Computed values

crystal, space group, system, method, remark, result
monoclinic HfO2, P21/c, "N–C defect pair (NO–CO), most stable geometry for each charge state", r²SCAN, the supercell may bias an open shell's anisotropy; not checked against measurements, "slope of the formation energy with tensile biaxial strain in the (001) plane (charge +2, Fermi level at the valence band top) -45 meV/%; slope of the formation energy with tensile strain under uniaxial stress along [100] (charge +2, Fermi level at the valence band top) -1 meV/%"
low quartz (O2Si), -, "Nb dopant on a Si site (NbSi), most stable geometry for each charge state", HSE06, the supercell may bias an open shell's anisotropy; not checked against measurements, "slope of the formation energy with tensile biaxial strain in the (001) plane (charge -1, Fermi level at the valence band top) -81 meV/%; slope of the formation energy with tensile strain under uniaxial stress along [100] (charge -1, Fermi level at the valence band top, minimum over orientations) -54 meV/%; slope of the formation energy with tensile strain under uniaxial stress along [100] (charge -1, Fermi level at the valence band top, maximum over orientations) -9 meV/%"
GaInO4Zn, P2/m, "W dopant on an In site (WIn), no cation disorder, lowest-energy defect geometry at each charge", HSE06, the supercell may bias an open shell's anisotropy; not checked against measurements, "slope of the formation energy with tensile biaxial strain in the (001) plane (charge +1, Fermi level at the valence band top) 104 meV/%; slope of the formation energy with tensile strain under uniaxial stress along [100] (charge +1, Fermi level at the valence band top) 9 meV/%"
α-Al2O3, R-3c, "O–O defect pair (O_i–O_i), most stable geometry for each charge state", DD-r2SCAN, the supercell may bias an open shell's anisotropy; not checked against measurements, "slope of the formation energy with tensile biaxial strain in the (001) plane (charge +1, Fermi level at the valence band top) -503 meV/%; slope of the formation energy with tensile strain under uniaxial stress along [100] (charge +1, Fermi level at the valence band top, minimum over orientations) -240 meV/%; slope of the formation energy with tensile strain under uniaxial stress along [100] (charge +1, Fermi level at the valence band top, maximum over orientations) -115 meV/%"